Calculated properties

Calculations on BaSr2O3 (space group Immm) with MACE-MPA-0 (machine-learned potential) (remark: without LO-TO splitting) yield a highest zone-center phonon frequency of 327 cm-1.

Calculations on niobium disilicide (space group Cmcm) (+2.4% biaxial strain parallel to (001), zero out-of-plane strain) with PBEsol (remark: without LO-TO splitting) yield a highest zone-center phonon frequency of 414 cm-1.

With optB86b-vdW, we obtain for Pt2RhAl (space group P4/mmm) (remark: without LO-TO splitting) a highest zone-center phonon frequency of 239 cm-1.

With PBEsol, we obtain for FrAuSe (space group Cmcm) (cell parameters taken from FrAuS) (remark: without LO-TO splitting) a highest zone-center phonon frequency of 253 cm-1.